DFT results

YMg$_2$ZnN$_3$ (yttrium magnesium zinc nitride) (space group P6$_3$/mmc), temperature: 300; Boltzmann equation in PET-MAD, on a structure that the potential relaxed and DFT didn't; wave-like tunneling fraction of κ$_L$ at 300 K from the Boltzmann transport equation with a machine learning potential 2 %; four-phonon scattering fraction for heat-carrying phonons at 300 K (BTE, MLIP) 3 %; Λ at κ$_{cum}$/κ$_L$ = 0.5 (MLP-based phonon BTE, 300 K) 32.2 nm
GaKGe$_2$O$_6$ (space group Fdd2), temperature: 300; Boltzmann equation in PET-MAD, on a structure that the potential relaxed and DFT didn't; wave-like tunneling fraction of κ$_L$ at 300 K from the Boltzmann transport equation with a machine learning potential 28 %; four-phonon scattering fraction for heat-carrying phonons at 300 K (BTE, MLIP) 31 %; Λ at κ$_{cum}$/κ$_L$ = 0.5 (MLP-based phonon BTE, 300 K) 6.0 nm
Cs$_3$BiSe$_4$ (cesium bismuth selenide) (space group R3c), temperature: 300; Boltzmann equation in PET-MAD, on a structure that the potential relaxed and DFT didn't; wave-like tunneling fraction of κ$_L$ at 300 K from the Boltzmann transport equation with a machine learning potential 42 %; four-phonon scattering fraction for heat-carrying phonons at 300 K (BTE, MLIP) 13 %; Λ at κ$_{cum}$/κ$_L$ = 0.5 (MLP-based phonon BTE, 300 K) 2.8 nm
2H-CoAgO$_2$ (space group P6$_3$/mmc), temperature: 300; Boltzmann equation in PET-MAD, on a structure that the potential relaxed and DFT didn't; wave-like tunneling fraction of κ$_L$ at 300 K from the Boltzmann transport equation with a machine learning potential 1 %; four-phonon scattering fraction for heat-carrying phonons at 300 K (BTE, MLIP) 7 %; Λ at κ$_{cum}$/κ$_L$ = 0.5 (MLP-based phonon BTE, 300 K) 83.4 nm
Li$_2$ZnW$_2$N$_4$ (lithium zinc tungsten nitride) (space group P3m1), temperature: 300; Boltzmann equation in PET-MAD, on a structure that the potential relaxed and DFT didn't; wave-like tunneling fraction of κ$_L$ at 300 K from the Boltzmann transport equation with a machine learning potential 1 %; four-phonon scattering fraction for heat-carrying phonons at 300 K (BTE, MLIP) 5 %; Λ at κ$_{cum}$/κ$_L$ = 0.5 (MLP-based phonon BTE, 300 K) 49.0 nm; lattice thermal conductivity κ$_a$ at 300 K (Boltzmann transport, ML potential) 35.85 W m⁻¹ K⁻¹; κ$_{lat}$ along the b axis at 300 K from the phonon Boltzmann equation with a machine-learned potential 35.85 W m⁻¹ K⁻¹; c-axis lattice thermal conductivity at 300 K from the Boltzmann transport equation with a machine-learned potential 4.85 W m⁻¹ K⁻¹
NaZnInTe$_3$ (sodium zinc indium telluride) (space group Cc), temperature: 300; Boltzmann equation in PET-MAD, on a structure that the potential relaxed and DFT didn't; wave-like tunneling fraction of κ$_L$ at 300 K from the Boltzmann transport equation with a machine learning potential 12 %; four-phonon scattering fraction for heat-carrying phonons at 300 K (BTE, MLIP) 17 %; Λ at κ$_{cum}$/κ$_L$ = 0.5 (MLP-based phonon BTE, 300 K) 11.8 nm
α-ZnCl$_2$, temperature: 300; Boltzmann equation in PET-MAD, on a structure that the potential relaxed and DFT didn't; wave-like tunneling fraction of κ$_L$ at 300 K from the Boltzmann transport equation with a machine learning potential 14 %; four-phonon scattering fraction for heat-carrying phonons at 300 K (BTE, MLIP) 27 %; Λ at κ$_{cum}$/κ$_L$ = 0.5 (MLP-based phonon BTE, 300 K) 6.4 nm
BeRh$_2$O$_4$ (beryllium rhodium oxide) (space group Fd$\bar{3}$m), temperature: 300; Boltzmann equation in PET-MAD, on a structure that the potential relaxed and DFT didn't; wave-like tunneling fraction of κ$_L$ at 300 K from the Boltzmann transport equation with a machine learning potential 2 %; four-phonon scattering fraction for heat-carrying phonons at 300 K (BTE, MLIP) 2 %; Λ at κ$_{cum}$/κ$_L$ = 0.5 (MLP-based phonon BTE, 300 K) 58.7 nm
LiRhF$_4$ (lithium rhodium fluoride) (space group Cmmm), temperature: 300; Boltzmann equation in PET-MAD, on a structure that the potential relaxed and DFT didn't; wave-like tunneling fraction of κ$_L$ at 300 K from the Boltzmann transport equation with a machine learning potential 2 %; four-phonon scattering fraction for heat-carrying phonons at 300 K (BTE, MLIP) 19 %; Λ at κ$_{cum}$/κ$_L$ = 0.5 (MLP-based phonon BTE, 300 K) 14.8 nm
scheelite-type WBaO$_4$, temperature: 300; Boltzmann equation in PET-MAD, on a structure that the potential relaxed and DFT didn't; wave-like tunneling fraction of κ$_L$ at 300 K from the Boltzmann transport equation with a machine learning potential 8 %; four-phonon scattering fraction for heat-carrying phonons at 300 K (BTE, MLIP) 13 %; Λ at κ$_{cum}$/κ$_L$ = 0.5 (MLP-based phonon BTE, 300 K) 17.9 nm
GaBaBO$_4$ (space group P$\bar{6}$), temperature: 300; Boltzmann equation in PET-MAD, on a structure that the potential relaxed and DFT didn't; wave-like tunneling fraction of κ$_L$ at 300 K from the Boltzmann transport equation with a machine learning potential 7 %; four-phonon scattering fraction for heat-carrying phonons at 300 K (BTE, MLIP) 10 %; Λ at κ$_{cum}$/κ$_L$ = 0.5 (MLP-based phonon BTE, 300 K) 22.2 nm
ZnGa$_2$TiN$_4$ (zinc gallium titanium nitride) (space group P$\bar{4}$2m), temperature: 300; Boltzmann equation in PET-MAD, on a structure that the potential relaxed and DFT didn't; wave-like tunneling fraction of κ$_L$ at 300 K from the Boltzmann transport equation with a machine learning potential 0.0 %; four-phonon scattering fraction for heat-carrying phonons at 300 K (BTE, MLIP) 4 %; Λ at κ$_{cum}$/κ$_L$ = 0.5 (MLP-based phonon BTE, 300 K) 250.4 nm
CaLi$_2$SiS$_4$ (space group I$\bar{4}$2m), temperature: 300; Boltzmann equation in PET-MAD, on a structure that the potential relaxed and DFT didn't; wave-like tunneling fraction of κ$_L$ at 300 K from the Boltzmann transport equation with a machine learning potential 10 %; four-phonon scattering fraction for heat-carrying phonons at 300 K (BTE, MLIP) 16 %; Λ at κ$_{cum}$/κ$_L$ = 0.5 (MLP-based phonon BTE, 300 K) 10.9 nm
Zn$_2$PdO$_3$ (zinc palladium oxide) (space group P4$_2$/mmc), temperature: 300; Boltzmann equation in PET-MAD, on a structure that the potential relaxed and DFT didn't; wave-like tunneling fraction of κ$_L$ at 300 K from the Boltzmann transport equation with a machine learning potential 1 %; four-phonon scattering fraction for heat-carrying phonons at 300 K (BTE, MLIP) 11 %; Λ at κ$_{cum}$/κ$_L$ = 0.5 (MLP-based phonon BTE, 300 K) 49.2 nm
SrMg$_2$WN$_4$ (strontium magnesium tungsten nitride) (space group I$\bar{4}$2m), temperature: 300; Boltzmann equation in PET-MAD, on a structure that the potential relaxed and DFT didn't; wave-like tunneling fraction of κ$_L$ at 300 K from the Boltzmann transport equation with a machine learning potential 2 %; four-phonon scattering fraction for heat-carrying phonons at 300 K (BTE, MLIP) 11 %; Λ at κ$_{cum}$/κ$_L$ = 0.5 (MLP-based phonon BTE, 300 K) 42.9 nm
HfPt$_2$Se$_4$S$_2$ (space group P$\bar{3}$m1), temperature: 300; Boltzmann equation in PET-MAD, on a structure that the potential relaxed and DFT didn't; wave-like tunneling fraction of κ$_L$ at 300 K from the Boltzmann transport equation with a machine learning potential 0.0 %; four-phonon scattering fraction for heat-carrying phonons at 300 K (BTE, MLIP) 5 %; Λ at κ$_{cum}$/κ$_L$ = 0.5 (MLP-based phonon BTE, 300 K) 92.2 nm
Bi2MgS3Cl2 (space group C2/m), temperature: 300; Boltzmann equation in PET-MAD, on a structure that the potential relaxed and DFT didn't; wave-like tunneling fraction of κ$_L$ at 300 K from the Boltzmann transport equation with a machine learning potential 18 %; four-phonon scattering fraction for heat-carrying phonons at 300 K (BTE, MLIP) 16 %; Λ at κ$_{cum}$/κ$_L$ = 0.5 (MLP-based phonon BTE, 300 K) 7.5 nm
PdPS (space group P2/c), temperature: 300; Boltzmann equation in PET-MAD, on a structure that the potential relaxed and DFT didn't; wave-like tunneling fraction of κ$_L$ at 300 K from the Boltzmann transport equation with a machine learning potential 0.0 %; four-phonon scattering fraction for heat-carrying phonons at 300 K (BTE, MLIP) 5 %; Λ at κ$_{cum}$/κ$_L$ = 0.5 (MLP-based phonon BTE, 300 K) 140.3 nm
ZnAs$_2$ (zinc arsenide) (space group I4$_1$22), temperature: 300; Boltzmann equation in PET-MAD, on a structure that the potential relaxed and DFT didn't; wave-like tunneling fraction of κ$_L$ at 300 K from the Boltzmann transport equation with a machine learning potential 3 %; four-phonon scattering fraction for heat-carrying phonons at 300 K (BTE, MLIP) 8 %; Λ at κ$_{cum}$/κ$_L$ = 0.5 (MLP-based phonon BTE, 300 K) 53.1 nm
Ba$_2$CdAs$_2$ (barium cadmium arsenide) (space group Cmc2$_1$), temperature: 300; Boltzmann equation in PET-MAD, on a structure that the potential relaxed and DFT didn't; wave-like tunneling fraction of κ$_L$ at 300 K from the Boltzmann transport equation with a machine learning potential 10 %; four-phonon scattering fraction for heat-carrying phonons at 300 K (BTE, MLIP) 7 %; Λ at κ$_{cum}$/κ$_L$ = 0.5 (MLP-based phonon BTE, 300 K) 21.5 nm
ScSbS$_3$ (space group Pnma), temperature: 300; Boltzmann equation in PET-MAD, on a structure that the potential relaxed and DFT didn't; wave-like tunneling fraction of κ$_L$ at 300 K from the Boltzmann transport equation with a machine learning potential 17 %; four-phonon scattering fraction for heat-carrying phonons at 300 K (BTE, MLIP) 6 %; Λ at κ$_{cum}$/κ$_L$ = 0.5 (MLP-based phonon BTE, 300 K) 4.6 nm
GaCsOBr$_2$ (space group Pbcm), temperature: 300; Boltzmann equation in PET-MAD, on a structure that the potential relaxed and DFT didn't; wave-like tunneling fraction of κ$_L$ at 300 K from the Boltzmann transport equation with a machine learning potential 14 %; four-phonon scattering fraction for heat-carrying phonons at 300 K (BTE, MLIP) 14 %; Λ at κ$_{cum}$/κ$_L$ = 0.5 (MLP-based phonon BTE, 300 K) 4.2 nm
SrThN$_2$ (strontium thorium nitride) (space group R$\bar{3}$m), temperature: 300; Boltzmann equation in PET-MAD, on a structure that the potential relaxed and DFT didn't; wave-like tunneling fraction of κ$_L$ at 300 K from the Boltzmann transport equation with a machine learning potential 3 %; four-phonon scattering fraction for heat-carrying phonons at 300 K (BTE, MLIP) 12 %; Λ at κ$_{cum}$/κ$_L$ = 0.5 (MLP-based phonon BTE, 300 K) 25.2 nm
Na2GeWN4 (space group Pmn21), temperature: 300; Boltzmann equation in PET-MAD, on a structure that the potential relaxed and DFT didn't; wave-like tunneling fraction of κ$_L$ at 300 K from the Boltzmann transport equation with a machine learning potential 2 %; four-phonon scattering fraction for heat-carrying phonons at 300 K (BTE, MLIP) 8 %; Λ at κ$_{cum}$/κ$_L$ = 0.5 (MLP-based phonon BTE, 300 K) 70.5 nm